Q: What does r²SCAN give for Li$_{2}$Ba$_{2}$ZrS$_{5}$(010) in C2/m, No. 12 (6.0-Å-thick slab)?
A: The IP is 4.6 eV.

Task: estimate the DFT-LDA result for BeZnSe$_{2}$(010) in Pmc2$_{1}$, No. 26 (19.8-Å-thick slab).
Answer: electron affinity χ 3.6 eV

Q: What does PET-OMat-S (machine-learned potential) give for Si substituting for Al (12-fold site) in Ti6Ni7Al16 in Fm-3m (1 in 16)?
A: The ΔE$_{sub}$ is -0.4 eV.

Task: estimate the GGA-PBEsol result for Se substituting for O (site 2 of 3) in SrVP2O8 in C2/m (1 in 24).
Answer: a-axis length 8.187 Å, length of lattice vector b 5.184 Å, unit-cell parameter c 7.430 Å, average nearest-neighbor distance at the doped site 2.136 Å and lattice volume change on a per-atom basis 3.927 %

Task: estimate the r²SCAN result for a neutral F interstitial in SnTe (tin telluride) in P-3m1, No. 164 (calculated in a cell of 36 atoms).
Answer: greatest distance moved by any host atom 0.344 Å

Task: estimate the GGA-PBEsol result for V$_{3}$Mn$_{2}$Co(110) in P4/mmm, No. 123 (8.1-Å-thick slab).
Answer: mean nearest-neighbour distance 2.367 Å, extent of the slab's atomic coordinates along the surface normal 6.119 Å and shortest nearest-neighbor distance 2.273 Å

Q: What does GGA-PBEsol give for a P atom occupying a Se lattice site in Cr$_{2}$AuSe$_{4}$ in Fd-3m, No. 227 (12.5% P doping)?
A: The a-axis length is 10.39 Å, the average distance from the impurity site to the 4 nearest atoms is 2.349 Å and the lattice volume change on a per-atom basis is -2.424 %.

Q: What does PET-MAD-S 1.6 (machine-learned potential) give for In substituting for Zn (10-fold site) in LuZn12 in C2/m (1 in 24)?
A: The ΔE$_{sub}$ is 0.7 eV.

Task: estimate the GGA-PBEsol result for a neutral Ni interstitial in NiSe$_{2}$V$_{2}$O$_{10}$ in P-1, No. 2 (calculated in a cell of 30 atoms).
Answer: net spin magnetization integrated over the cell 4 μB and maximum spin magnetic moment on a single atom 1.371 μB

Task: estimate the HSE result for a Mg atom occupying a Ca lattice site in SrCaAuN in P2$_{1}$/m, No. 11 (1-in-8 replacement).
Answer: computed gap between the highest occupied and lowest unoccupied levels 0.040 eV

Q: What does HLE17 give for a Sb atom occupying a P lattice site in BaScP$_{2}$O$_{8}$ in P-3m1, No. 164 (1-in-6 replacement)?
A: The density of states within about 0.4 eV of the Fermi energy is 0.807 states/eV per atom.

Task: estimate the r2SCAN+D3(BJ)+SOC result for a N atom occupying a S lattice site (site 6 of 6) in NbSnS$_{3}$Se in P3m1, No. 156 (1-in-18 replacement).
Answer: density of states within about 0.4 eV of the Fermi energy 0.335 states/eV per atom

Q: What does GGA-PBEsol give for a neutral Sr interstitial in Sr2Ag2NiO2Se2 in I4/mmm (36-atom cell) (remark: doubtful)?
A: The greatest distance moved by any host atom is 1.693 Å.

Q: What does MACE-MPA-0 (machine-learned potential) give for ZrU$_{3}$S$_{4}$Se$_{4}$ in Pm, No. 6?
A: The E$_{f}$ is -1.3 eV per atom.

Task: estimate the r²SCAN result for RuRhNi$_{2}$Cu$_{8}$ in I4/mmm, No. 139.
Answer: magnetic moment 0.2 μB per atom

Q: What does HSE give for Ba$_{2}$GeNAs(010) in P2$_{1}$/m, No. 11 (6.3-Å-thick slab)?
A: The computed bandgap energy is 0.6 eV.

Task: estimate the PET-OMat-S (machine-learned potential) result for Zr$_{4}$SnC$_{2}$Sb in P-6m2, No. 187.
Answer: compression modulus 127 GPa

Task: estimate the r²SCAN result for Ba$_{4}$PoI$_{4}$ in C2/m, No. 12.
Answer: a-axis length 16.17 Å, length of lattice vector b 5.005 Å and unit-cell parameter c 12.18 Å

Task: estimate the r²SCAN result for a neutral Ga monovacancy (4-fold site) in Ba$_{5}$Ga$_{5}$Si in P-6m2, No. 187 (calculated in a cell of 33 atoms).
Answer: avg. 1NN radial relaxation around the defect (+ outward, − inward) -0.044 Å and greatest distance moved by any host atom 0.297 Å

Q: What does vdW-DF3-opt2 give for Ag$_{4}$Cu$_{3}$Al in P3m1, No. 156?
A: The density of states within about 0.4 eV of the Fermi energy is 0.288 states/eV per atom.

Task: estimate the GGA-PBEsol result for Co$_{4}$PtNi$_{3}$(11-20) in R3m, No. 160 (5.1-Å-thick slab).
Answer: magnetic moment 1.2 μB per atom

Task: estimate the HISS result for an Ir atom occupying a Ti lattice site in tetragonal strontium titanate in I4/mcm, No. 140 (1-in-8 replacement).
Answer: computed gap between the highest occupied and lowest unoccupied levels 2.072 eV, net spin magnetization integrated over the cell 1 μB and maximum spin magnetic moment on a single atom 0.588 μB

Q: What does DFT-LDA give for a neutral Cl monovacancy in La$_{2}$CN$_{3}$Cl in Cmmm, No. 65 (28 atoms per supercell, pure elements as reference) (remark: doubtful: it includes the strain energy of another functional's geometry)?
A: The formation energy E$_{f}$ is 4.8 eV.

Task: estimate the DFT-LDA result for a slab model of the (111) surface of CmPd$_{3}$ (~7 Å thick, outermost Cm replaced by Pb).
Answer: DOS spin polarization near E$_{F}$ -1.49 % and maximum spin magnetic moment on a single atom 6.528 μB

Q: What does r²SCAN give for V$_{5}$Al$_{3}$ in I-4m2, No. 119?
A: The a-axis length is 3.712 Å, the unit-cell parameter c is 16.12 Å, the crystallographic density D$_{x}$ is 5.019 g/cm^3, the mean nearest-neighbour distance is 2.625 Å and the shortest nearest-neighbor distance is 2.624 Å.

Q: What does rMS-RPBEl give for the (11-20) surface of NaZr2AsTe2 in R-3m (7.9 Å film)?
A: The density of states within about 0.2 eV of the Fermi energy is 0.428 states/eV per atom.

Q: What does rMS-RPBEl give for Y$_{3}$ScAg$_{2}$ in P4/mmm, No. 123?
A: The computed bandgap energy is 0.0 eV.

Q: What does OFR2 give for Ni substituting for Ir in LaTa2Ir2 in I4/mmm (10% Ni)?
A: The density of states within about 0.4 eV of the Fermi energy is 0.668 states/eV per atom.

Task: estimate the r2SCAN+D3(BJ) result for Cs$_{2}$NaVO$_{4}$(010) in P2$_{1}$/m, No. 11 (15.3-Å-thick slab).
Answer: computed bandgap energy 4.0 eV

Task: estimate the r²SCAN result for a neutral Ga vacancy (site 4 of 4) in Ga3As2Sb in R3 (24-atom cell, from the pure elements).
Answer: formation energy E$_{f}$ 3.1 eV

Task: estimate the HISS result for a neutral Ca vacancy (site 2 of 3) in Ca5VO6 in C2/m (36-atom cell) (remark: not the ground state).
Answer: computed gap between the highest occupied and lowest unoccupied levels 3.584 eV, net spin magnetization integrated over the cell 7 μB and maximum spin magnetic moment on a single atom 2.502 μB

Task: estimate the N12 result for a Bi atom occupying a Te lattice site (site 4 of 4) in Cd$_{5}$HgS$_{2}$Te$_{4}$ in P3m1, No. 156 (1-in-12 replacement) (remark: doubtful: the moment doesn't fit the electron count, so bands are partly filled on this k-mesh).
Answer: net spin magnetization integrated over the cell 0.555 μB and maximum spin magnetic moment on a single atom 0.112 μB